compound  space group  system  theory  remark  result
the gas-phase dissociative electron attachment e⁻ + NiF(iPr-amd) → Ni(iPr-amd) + F⁻  -  iPr-amd: N,N'-diisopropylacetamidinato  B2GP-PLYP-D3(BJ)//ωB97X-D3(BJ)  not checked against measurements  thermochemical threshold Eth(0 K) 1.21 eV
trigonal Ni2Al3  No. 164  Sc diffusing by the vacancy mechanism, starting from Sc on Ni's site and a vacancy of Ni, whose lowest pair has Sc moved to Al's site, rich limits set by the pure elements or spontaneous vacancies, ignoring other compounds  RPBE on r2SCAN geometries  the same calculation in r2SCAN missed its lab check; may not be converged with the cell's size; an upper bound; diffusion in real samples may be far faster  activation energy of diffusion with equilibrium vacancies, Ni-rich 2.74 eV; activation energy of diffusion with equilibrium vacancies, Al-rich 1.25 eV
gaseous SbH2(OtBu)  -  name: (tert-butoxo)dihydridoantimony  ωB97M-V//ωB97X-D3(BJ)  -  weight of Sb-centered 5p orbitals in the relaxed anion's excess-electron orbital 69 %; weight of O-centered 2p orbitals in the relaxed anion's excess-electron orbital 14 %; weight of H-centered 1s orbitals in the relaxed anion's excess-electron orbital 7 %; r_rms (added-electron orbital, anion at its optimized geometry) 2.1 Å
reaction HCOOH* → CHOH* + O* on Ru(10-15) precovered with 2.2 TMM per nm²  -  1.35 nm² cell, tmm: trimethylenemethane  r2SCAN+rVV10//rev-vdW-DF2  the same calculation in rev-vdW-DF2 missed its lab check on clean surfaces' barriers; the layer has a lower arrangement that the search missed; counts from the reactant's rearranged layer; the search may have missed a lower arrangement of the layer  ΔEa,app (covered − clean), with gas-phase reference states 0.08 eV
CH3CH2OH(ads) → CH3CH2O(ads) + H(ads) on Ir(111) at a PF3 precoverage of 2.9 nm⁻²  -  1.03 nm² cell  rev-vdW-DF2  this method missed its lab check on clean surfaces' barriers; any barrier to entering the layer is left out  apparent activation energy relative to the gas-phase reactant -0.15 eV
H interstitial in amorphous In-Ti-O (In:Ti = 5:1)  -  -  DD-PBE0  a learned potential made the glass; not checked against measurements; in r2SCAN it would probably ionise first at some sites  standard deviation among sites of the lowest barrier to a single H jump between cations, q = -1 0.32 eV
4H polytype of SiC (P6₃mc) with lead substituted for 2.78% of its carbon atoms (1.3×10²¹ dopants per cm³)  -  periodic array of neutral dopants, site beside 4 Si (hexagonal), at the undoped r2SCAN lattice, site symmetry 3m, no spin-orbit coupling  HSE06 on r2SCAN geometries  not checked against measurements; another form is close in energy, and other methods may prefer it  computed mean energy of the third-lowest impurity band in the gap (above the valence band edge) 1.62 eV; computed bottom of the third-lowest impurity band in the gap (above the valence band edge) 1.23 eV; computed top of the third-lowest impurity band in the gap (above the valence band edge) 1.85 eV; filling of the third-lowest impurity band in the gap 100 %; share on Pb of the third-lowest impurity band in the gap 32 %; share on Pb's neighbors of the third-lowest impurity band in the gap 22 %
a-InGaO (In:Ga = 1:1)  -  Ga atom (bonded to 4 O; 2.76 Å from the defect) at an O vacancy (charge +2; the missing O was bonded to 3 Ga; nearest metals Ga at 2.2 Å, Ga at 2.2 Å, Ga at 2.8 Å, Ga at 2.9 Å and Ga at 3.5 Å)  r2SCAN  such values missed their lab check; a learned potential made the glass  ⁷¹Ga NMR quadrupolar coupling parameter C_Q 16.8 MHz; EFG asymmetry parameter η 0.11
amorphous In-Ga-Zn oxide (In:Ga:Zn = 5:1:6)  -  O atom (bonded to 2 In and 2 Zn; 2.77 Å from the defect) at interstitial H (charge +1; as a hydroxyl; nearest metals Ga at 2.6 Å, In at 2.7 Å, In at 2.8 Å, In at 2.9 Å and Zn at 3.3 Å)  r2SCAN  such values missed their lab check; a learned potential made the glass  ¹⁷O quadrupole coupling constant (C_Q) 5.71 MHz; EFG asymmetry parameter η 0.27
Ni(111) clean surface  -  reaction N2H4 → NHNH2* + H* (dissociative adsorption), 0.83 nm² cell  rev-vdW-DF2//r2SCAN+rVV10  not checked against measurements  adsorption energy before reaction (negative if bound) -1.25 eV; ΔE_rxn from the separated reactants to the product -1.67 eV
bare tetragonal SrTiO3(001), TiO2-ended  -  ordered monolayer of the thiol C12H26S (R-SH → RS* + H*, R = dodecyl, H* on a surface anion), 3.3 molecules per nm², 1 per cell  rev-vdW-DF2  this kind of calculation missed its lab check; such changes were mostly too negative  ΔΦ (vacuum level shift, no band bending) 0.20 eV
diamond (C)  -  As_C-Mg_C complex, charge 0, spin 1/2, about C3v symmetry, nucleus: C with 3 C at 1.48 to 1.57 Å and 1 Mg at 1.82 Å, 2.48 Å from the atom with the most spin, mean of 3 alike  r2SCAN on HSE06 geometries  -  spin density integrated over the atom's Voronoi cell 0.139 electrons
cubic GaSb  -  Cd_Ga  HSE06  not checked against measurements  maximum stable charge state, q_max 0.00 e; minimum stable charge state -1 e
ZB GaAs  -  As_Ga-V_Ga complex, net spin 1 μB at charge 0 and 0 μB at charge -1  HSE06  -  transition level ε(−1/0) measured from the VBM 0.31 eV; transition level ε(−1/0) measured down from the CBM 1.04 eV
cubic Y2O3  -  Zr_Y-H_i complex, charge -1, C1 symmetry, local vibrational mode: the 2nd highest of 3  r2SCAN  -  KE(defect H)/KE(mode) 0.97; angle between ⟨111⟩ and the displacement of the defect H atom 19 degrees
rupture of the Si–N linkage of SiH(OH)2-NHSiH3, a molecular model of silicon nitride, by HF together with HCl in aqueous medium  -  3 further explicit waters, etchant at 1 mol/L, its parts already together, associative path  ωB97M-V/C-PCM//B3LYP-D4  this method missed its lab check  free energy of the pre-reaction complex with respect to the isolated reactants at 25 °C -0.6 kJ/mol; free energy of TS1 (Si–F formation with H transfer) relative to the isolated reactants at 25 °C 17.8 kJ/mol; Gibbs free energy of the intermediate (adduct) relative to the separated reactants at 25 °C -24.4 kJ/mol; Gibbs free energy change ΔG on going from the separated reactants to the second TS (Si–N scission) at 25 °C -23.4 kJ/mol; Gibbs free energy of the product complex relative to the separated reactants at 25 °C -85.7 kJ/mol
gas-phase protolysis ScCp2Cl + HI → ScCp2I + HCl  -  -  ωB97X-D3(BJ)  -  new Sc–I bond length in the first product 2.72 Å; Mayer bond index for the Sc-I bond formed in the first product 0.99; first product's Hirshfeld charge on scandium 0.40 e; r_H–Cl (new bond in product 2) 1.28 Å; Mayer bond order (MBO) of the newly formed H–Cl bond in the second product 0.99
hydroxylated monoclinic ZrO2(-111) surface (4.5 bridging OH/nm²)  -  C atom (bonded to 3 H and C; one of 3 alike) of intact adsorbed NEt3, coverage 0.75 per nm²  r2SCAN ΔSCF on r2SCAN+rVV10 geometries  not checked against measurements  core-level C 1s binding-energy shift (relative to C bonded to 3 H and C in gaseous NEt3) -0.36 eV; initial-state part of the C 1s shift (relative to C bonded to 3 H and C in gaseous NEt3) 0.62 eV; final-state (screening) part of the C 1s shift (relative to C bonded to 3 H and C in gaseous NEt3) -0.98 eV
aqueous cleavage of the Si-Si bond of Si(OH)3-SiH2PH2 (a cluster model of phosphorus-doped silicon) by water  -  3 further explicit waters, in pure water, associative path  LC-ωPBE-D3(BJ)/SMD//B3LYP-D4  this method missed its lab check  free energy of the pre-reaction complex with respect to the isolated reactants at 25 °C 12.7 kJ/mol; G_rel of the 1st intermediate (adduct, T = 25 °C, referenced to separated reactants) 55.8 kJ/mol; free-energy change at 25 °C on going from the separated reactants to the second transition state (in which Si–Si breaks and H is transferred) 110.0 kJ/mol; Gibbs energy of the 2nd intermediate with respect to the infinitely separated reactants at 25 °C (bond ruptured, new group attached to the centre) 82.8 kJ/mol; Gibbs free energy of the product complex relative to the separated reactants at 25 °C -84.9 kJ/mol
HNMe2 adsorbed on bare 4H-SiC(11-20)  -  coverage 0.93 per nm², intact  r2SCAN+rVV10  -  minimum N-Si distance between adsorbate N and surface Si 1.94 Å; largest change in d(C–N) from the free to the adsorbed molecule 0.037 Å; largest change in d(N–H) from the free to the adsorbed molecule 0.016 Å; largest change in d(C–H) from the free to the adsorbed molecule -0.013 Å
Si-Si bond cleavage in SiF3-SiH2F (a cluster model of silicon) by HF2⁻ in aqueous solution  -  3 further explicit waters, etchant at 1 mol/L, associative path  PBE0-D3(BJ)/SMD//B3LYP-D4  this method missed its lab check  overall free-energy barrier ΔG‡ (25 °C, largest climb from the reactants or any earlier minimum) 64.7 kJ/mol; common logarithm of the transition-state theory (TST) rate per bond per second in 1 molar etchant at 25 °C 1.5
wet-etch step in which H3PO4 and H3O⁺ in water jointly break the Si-O bond of the SiO2 cluster model SiF3-OSi(OH)3  -  3 further explicit waters, etchant at 1 mol/L, its parts already together, associative path  ωB97M-V/SMD//B3LYP-D4  this method missed its lab check; in ωB97M-V/SMD it lies below a neighboring minimum, so is no barrier from that side; a structure keeps a stray imaginary mode; the vibrations don't confirm a saddle  free energy of the third activated complex (H transfer) relative to the sum of the individual reactant free energies at 25 °C 41.6 kJ/mol
a-In–Ga–Zn–O with cation ratio In:Ga:Zn = 3:2:1  -  O atom (bonded to 2 In and 2 Zn; 3.47 Å from the defect) at interstitial H (charge -1; as H on metal; nearest metals In at 1.8 Å, In at 1.9 Å, Zn at 3.0 Å, In at 3.2 Å and Ga at 3.2 Å)  HSE06 on r2SCAN geometries  such values missed their lab check; a learned potential made the glass; usually not the lowest form at this charge; includes a lasting rearrangement of the glass  ¹⁷O quadrupole coupling constant (C_Q) -3.23 MHz
Al3Hf  I4/mmm  interstitial C next to a vacancy of Al, vacancy on the 4d Al site, in a hole beside the vacant site, D022 structure  LAK + defect scattering theory  not checked against measurements  direction-averaged residual resistivity per atomic percent in the dilute limit 26.0 μΩ cm per at.%